According to transition-state theory on ωB97M-V//r2SCAN+rVV10, the reaction O-H* + LaCp3 → O-La(C5H5)2* + CpH (LaCp3 = tris(cyclopentadienyl)lanthanum) at a full inhibitor layer of aniline (bound by aniline + OH* → C6H6N* + H2O; 4.2 per nm²) on amorphous HfO2 surface with an OH density of 6.7 nm⁻² (1.19 nm² cell, gas at 10 Pa) (remark: not checked against measurements; a surface atom is drawn up, over an unknown barrier; an unconfirmed saddle; one patch of a glass that a learned potential made; with estimated vibrations) has a lg(r_net / s⁻¹) per site, competing pathways excluded, T = 150 °C of -26.7, a lg(r_net / s⁻¹) per site, competing pathways excluded, T = 250 °C of -22.0 and a lg(r_net / s⁻¹) per site, competing pathways excluded, T = 350 °C of -18.8.
According to transition-state theory on rev-vdW-DF2//r2SCAN+rVV10, the reaction Ru(acac)2(CO)2 → C12H13O6Ru* + H* (by C-H scission, with the H going to the surface's N; Ru(acac)2(CO)2 = bis(acetylacetonato)dicarbonylruthenium) at a full inhibitor layer of aniline (bound by aniline → C6H6N* + ½ H2; 4.5 per nm²), less one molecule per cell, on TiN(100) (clean surface) (1.78 nm² cell, gas at 10 Pa) (remark: not checked against measurements; an unconfirmed saddle; with estimated vibrations) has a log k (base 10, k in s⁻¹) for the surface reaction from the adsorbed state at 250 °C of -7.1.